{"formula": "hexagonal La2O3", "sg": "P-3m1", "case": "Al on La's site next to interstitial H, charge 0, spin 1/2, about C1 symmetry, nucleus: La with 7 O at 2.33 to 2.76 Å, 6.75 Å from the atom with the most spin", "xc": "r²SCAN on HSE06 geometries", "remark": "this charge is never the stable one; the cell is far too small for this state; the isotropic part lacks core polarization", "isotropic hyperfine constant a_iso of ¹³⁹La [MHz]": 19.7, "anisotropic ¹³⁹La hyperfine coupling constant b (A∥ = a + 2b) [MHz]": -0.39}